Computed values

At the PBEsol on rescaled r²SCAN geometries level, (111) cleavage with Li replacing Cu atoms at the fracture plane in Cu (No. 225) (4.52 Li per nm² or 1 per 4 primitive cells of the plane, neutral cell, cut between atomic planes 2.06 Å apart) (remark: not checked against measurements) shows a relaxed cleavage energy (sum over both faces) of 3.00 J m-2.
According to RPBE on rescaled PBEsol geometries, (0001) cleavage with H occupying interstitial sites on the fracture plane in Co (No. 194) (4.78 H per nm² or 1 per 4 primitive cells of the plane, neutral cell, cut between atomic planes 1.98 Å apart) (remark: not checked against measurements) has a relaxed cleavage energy (sum over both faces) of 3.33 J m-2.
At the r²SCAN level, cleavage through a sheet of Mn on Al sites in the (111) plane of Al (Fm-3m) (3.63 Mn per nm² or 1 per 4 primitive cells of the plane, neutral cell, cut between atomic planes 2.30 Å apart) (remark: not checked against measurements) shows a relaxed cleavage energy (sum over both faces) of 1.971 J m-2.